crystal & symmetry & theory & polycrystalline transverse sound velocity [km/s] & Debye temperature (elastic) [K] \\
\hline
Cd2Zn2STeSe2 & Amm2 & Stillinger-Weber (force field) & 2.417 & 271.5 \\
orthorhombic NiCoB2 & Amm2 & HSE12s & 4.486 & 759.5 \\
rhombohedral ordered In0.25Al0.75As0.25Sb0.75 & R3m & LDA & 2.565 & 279.8 \\
triclinic SnCdCuAgSe2S2 & P1 & PET-OMat-S (machine-learned potential) & 1.844 & 210.6 \\
Ga2SeTe2 & Cc & PBEsol & 1.819 & 195.2 \\
Zr2AgIn & Pmmm & HSE06 & 2.310 & 279.5 \\
Ca4Mg4SnGe3 & I4mm & PBEsol & 3.099 & 353.1 \\
tetragonal AlYLa2N & P4/mmm & PBEsol & 2.972 & 339.5 \\
tetragonal Hf2GeC & P4/mmm & PBEsol & 2.982 & 392.4 \\
monoclinic ZrGaInZnN4 & Pm & PBEsol & 2.925 & 411.2 \\
BiSb5WO12 & P1 & MACE-MPA-0 (machine-learned potential) & 1.435 & 183.5 \\
orthorhombic TaPb2ScO6 & Amm2 & PBEsol & 2.438 & 339.8 \\
monoclinic BiYLi2Te4 & P2/m & PBEsol & 1.849 & 201.1 \\
orthorhombic Ga2AlMn6V3 & Immm & SevenNet-0 (machine-learned potential) & 2.252 & 328.4 \\
Sr4Cd3AgIn4 & Pm & SevenNet-0 (machine-learned potential) & 1.371 & 148.4 \\
orthorhombic WTi & Cmmm & r²SCAN & 2.236 & 297.4 \\
tetragonal ordered CuIn0.5Ga0.5Se2 & I-4 & PBEsol & 2.129 & 250.5 \\
orthorhombic ordered Cd0.5Mg0.5Se0.25Te0.75 & Pmm2 & PBEsol & 1.663 & 175.5 \\
monoclinic ordered FrKBr0.5Cl1.5 & Pm & PBEsol & 1.362 & 134.7 \\
Cu2Ga2TeSe3 & C2 & PBEsol & 2.257 & 265.1 \\
monoclinic ordered Ba0.5Sr0.5Zn2O3 & C2/m & MACE-MPA-0+D3(BJ) (machine-learned potential) & 3.060 & 431.4 \\
cubic Sr4Po3S & Pm-3m & PBEsol & 1.913 & 191.6 \\
tetragonal AgCuB2S4 & I-4 & r²SCAN & 3.181 & 428.9 \\
hexagonal Fe6SiGe2 & P-62m & PBEsol & 2.876 & 423.7 \\
orthorhombic Pd2La2Ge & Immm & PBEsol & 1.874 & 224.3 \\
tetragonal ZnAu2Y2La & I4mm & MACE-MPA-0 (machine-learned potential) & 1.522 & 175.3 \\
rhombohedral BeRbK3P2 & R3m & PBEsol & 2.099 & 219.2 \\
monoclinic InBiNa2S4 & P2/m & PBEsol & 2.435 & 286.5 \\
Ti3Co6NiPt2 & C2/m & MACE-MPA-0 (machine-learned potential) & 3.283 & 467.6 \\
monoclinic ordered LiGaSe0.5Te1.5 & C2 & PBEsol & 1.724 & 189.9 \\
cubic In8AuNi3 & Pm-3m & PET-OMAD-S (machine-learned potential) & 1.937 & 237.6 \\
monoclinic ordered In0.75Ga0.25S & Pm & PET-OMAD-S (machine-learned potential) & 1.957 & 229.4 \\